First-principles data

Calculations on P substituting for O (next to 4 La) in La2SnO5 (space group Pbam) (1 in 20) with r2SCAN+rVV10 yield a total spin magnetic moment of the cell of 1 μB and a largest on-site spin moment of 0.515 μB.
With GGA-PBEsol, we obtain for a neutral Pt antisite on the Sb site in Hf₂FePtSb₂ (space group I4̄2d) (24-atom cell) a total spin magnetic moment of the cell of 1.067 μB and a largest on-site spin moment of 1.011 μB.
With r²SCAN, we obtain for a P substitutional on S in NaHS (space group R3m) (1 in 12) a total spin magnetic moment of the cell of 1 μB.
Calculations on a H substitutional on O in scheelite-type ZrSiO₄ (1 in 16) with r2SCAN+rVV10 yield a total spin magnetic moment of the cell of 1 μB and a largest on-site spin moment of 0.257 μB.
With GAM, we obtain for a neutral missing Ga atom (4-fold site) in ScInGa₂O₆ (space group Cm) (30-atom cell) a total spin magnetic moment of the cell of 3 μB and a largest on-site spin moment of 0.737 μB.
With HSE, we obtain for Mg substituting for Al (site 2 of 3) in InAl6N7 (space group Imm2) (16.7% Mg) (remark: doubtful) a total spin magnetic moment of the cell of 0.500 μB and a largest on-site spin moment of 0.210 μB.
With DFT-LDA, we obtain for a Pd substitutional on Si (site 6 of 8) in 24R-SiC (space group R3m) (12.5% Pd) (remark: doubtful) a total spin magnetic moment of the cell of 0.272 μB and a largest on-site spin moment of 0.063 μB.
Calculations on a neutral missing Mg atom (site 1 of 3) in Mg₃Cd₂HgS₆ (space group Cm) (36-atom cell) with optB88-vdW (remark: doubtful: the moment doesn't fit the electron count, so bands are partly filled on this k-mesh) yield a total spin magnetic moment of the cell of 1.867 μB and a largest on-site spin moment of 0.306 μB.
With r2SCAN+rVV10, we obtain for a Zr substitutional on La in K₂AcLaS₄ (space group P2/m) (1 in 4) a total spin magnetic moment of the cell of 1 μB and a largest on-site spin moment of 0.480 μB.
Calculations on a neutral Ga antisite on the P site (site 2 of 2) in InGa₅P₂As₄ (space group Pmm2) (24-atom cell) with GGA-PBEsol (remark: doubtful) yield a total spin magnetic moment of the cell of 0.219 μB and a largest on-site spin moment of 0.037 μB.
With vdW-DF2, we obtain for a neutral missing Ta atom in TaOCl₂Br (space group C2/m) (30-atom cell) a total spin magnetic moment of the cell of 1.001 μB and a largest on-site spin moment of 0.172 μB.
Calculations on a Mg substitutional on Tl in Ba₂TlNbO₆ (space group I4/m) (1 in 4) with r²SCAN yield a total spin magnetic moment of the cell of 0.956 μB and a largest on-site spin moment of 0.094 μB.
With r2SCAN+rVV10, we obtain for a neutral missing K atom in KMnCO₃F (space group P6̄c2) (42-atom cell) (remark: not the ground state) a total spin magnetic moment of the cell of 29 μB and a largest on-site spin moment of 4.212 μB.
Calculations on a neutral missing O atom (site 2 of 3) in BaUO₄ (space group Pbcm) (24-atom cell) with GGA-PBEsol yield a total spin magnetic moment of the cell of 2 μB.
With SOGGA11-X, we obtain for a neutral missing La atom in La₂FeAlO₆ (space group I4/m) (40-atom cell) (remark: not the ground state) a total spin magnetic moment of the cell of 9 μB and a largest on-site spin moment of 2.485 μB.
With r2SCAN+D3(BJ), we obtain for a Te substitutional on Br (site 1 of 2) in Na₂CaGeBr₆ (space group R3) (1 in 18) a total spin magnetic moment of the cell of 1 μB and a largest on-site spin moment of 0.528 μB.
With TM, we obtain for a neutral Cl interstitial in Cs₂SeF₂Cl₄ (space group I4/mmm) (36-atom cell) a total spin magnetic moment of the cell of 1 μB and a largest on-site spin moment of 0.426 μB.
With r2SCAN+D3(BJ), we obtain for a neutral missing In atom (site 5 of 5) in In₅Ga₃Te₄Se₄ (space group Cm) (48-atom cell) (remark: doubtful: the moment doesn't fit the electron count, so bands are partly filled on this k-mesh) a total spin magnetic moment of the cell of 0.846 μB and a largest on-site spin moment of 0.201 μB.
Calculations on an As substitutional on Se (next to 3 Al) in a sheet of InAlSe₃ (8.33% As) with v2-sregTM (remark: doubtful: the moment doesn't fit the electron count, so bands are partly filled on this k-mesh) yield a total spin magnetic moment of the cell of 0.778 μB and a largest on-site spin moment of 0.096 μB.
Calculations on P substituting for O in cubic BaZrO3 (space group Pm-3m) (4.17% P) with TASK yield a total spin magnetic moment of the cell of 0.997 μB and a largest on-site spin moment of 0.360 μB.
Calculations on a Fe substitutional on Cu (site 2 of 2) in enargite-type Cu₃PSe₄ (1 in 12) with DFT-LDA yield a total spin magnetic moment of the cell of 3.074 μB and a largest on-site spin moment of 2.939 μB.
With LAK, we obtain for a neutral missing Fe atom in calcite-type FeBO₃ (40-atom cell) a total spin magnetic moment of the cell of 2 μB and a largest on-site spin moment of 4.163 μB.
Calculations on an In substitutional on Mg in MgZrCo₄ (space group F4̄3m) (1 in 4) with GGA-PBEsol (remark: doubtful) yield a total spin magnetic moment of the cell of 11.86 μB.
With r2SCAN+D3(BJ), we obtain for a Bi substitutional on Cd in Cu₂CdSiSe₄ (space group Pmn2₁) (1 in 4) a total spin magnetic moment of the cell of 1 μB and a largest on-site spin moment of 0.333 μB.